Calculated properties

LAK on r2SCAN geometries predicts that an In atom (bonded to 5 O; 3.52 Å from the defect) at an O vacancy holding one H (charge -1; as H on metal; the missing O was bonded to 3 In; nearest metals In at 1.5 Å, In at 2.2 Å, Ga at 2.5 Å, In at 2.7 Å and In at 3.5 Å) in amorphous 3:1:2 indium-gallium-zinc oxide (remark: such values missed their lab check, which had only other elements; a learned potential made the glass; it may ionize in a larger cell; metals trap two of the electrons, and in HSE06 such forms are almost never as stable as charge +1; includes a lasting rearrangement of the glass) has a ¹¹⁵In quadrupolar coupling constant C_Q of -169 MHz. HSE06 on r2SCAN geometries gives an In atom (with a share of the trapped electrons; neighbours O at 2.21, 2.25, 2.28, 2.28 and 2.35 Å; nearest metal Ga at 2.81 Å; 1.78 Å from the defect) at an O vacancy (charge 0; the missing O was bonded to 2 In and 1 Ga; nearest metals Ga at 1.6 Å, In at 1.8 Å, In at 2.4 Å, Ga at 3.3 Å and Zn at 3.4 Å) in a-InGaZnO₄ (cooling rate 3 K/ps) (remark: such values missed their lab check, which had only other elements; a learned potential made the glass; the sign means little, as η is near 1) a ¹¹⁵In quadrupolar coupling constant C_Q of 154 MHz and an asymmetry parameter η of the electric field gradient tensor of 0.97. r2SCAN meta-GGA predicts that an In atom (with a share of the trapped electrons; neighbours O at 2.04, 2.06, 2.08 and 2.13 Å; nearest metal In at 3.02 Å; 2.73 Å from the defect) at an O vacancy (charge 0; the missing O was bonded to 3 In and 1 Zn; nearest metals In at 1.8 Å, Zn at 2.4 Å, In at 2.6 Å, In at 2.7 Å and In at 3.0 Å) in a-InZnO (In:Zn = 5:1) (remark: such values missed their lab check, which had only other elements; a learned potential made the glass; it may ionize in a larger cell; the sign means little, as η is near 1) has a ¹¹⁵In quadrupolar coupling constant C_Q of 342 MHz and an asymmetry parameter η of the electric field gradient tensor of 0.88. r2SCAN with semicore states gives an In atom (bonded to 6 O at 2.10 to 2.39 Å) in a-InZnO (In:Zn = 1:5) (pristine, quenched model 2) (remark: such values missed their lab check, which had only other elements; a learned potential made the glass) a ¹¹⁵In quadrupolar coupling constant C_Q of 156 MHz.